{"formula": "reaction CO* → C* + O* on Al-terminated θ-CuAl2(001)", "xc": "RPBE//rev-vdW-DF2", "remark": "not checked against measurements", "reaction energy for separately adsorbed reactants and products [eV]": -2.15}
{"formula": "dissociation of adsorbed Ti(CH2)Cl3 into adsorbed TiCl3 and CH2 on Si-terminated C49 TiSi2(021) (lattice parameters a < c < b)", "xc": "RPBE//rev-vdW-DF2", "remark": "this method puts whole depositions too far uphill; the surface itself rearranges", "reaction energy for separately adsorbed reactants and products [eV]": -0.02}
{"formula": "TiN(111), with a full layer of O in the places of the next N, and H on one O in three, carrying the product of O-H* + RuO4 → O* and (RuO4·H)*", "case": "reaction RuO3(OH)* + H2 → RuHO3* + H2O, 0.93 nm² cell", "xc": "r2SCAN+rVV10", "remark": "not checked against measurements; the reference surface relaxed to a lower form", "energy of the adsorbed products relative to the separated reactants [eV]": -1.32, "reaction energy between isolated reactants and isolated products [eV]": 0.05, "desorption energy of the gaseous by-product [eV]": 1.37}
{"formula": "OH-terminated amorphous HfO2 (6.7 OH nm⁻²)", "case": "reaction [C4H9S]* + HfCp2Me2 → Me* + [C4H9S]Hf(C5H5)2Me (HfCp2Me2 = bis(cyclopentadienyl)dimethylhafnium) at a full inhibitor layer of butanethiol (bound by BuSH + OH* → C4H9S* + H2O; 3.3 per nm²), 1.19 nm² cell", "xc": "HSE06-D3(BJ)//r2SCAN+rVV10", "remark": "not checked against measurements; one patch of a glass that a learned potential made; the separated products may be too high", "reaction energy between isolated reactants and isolated products [eV]": 0.42}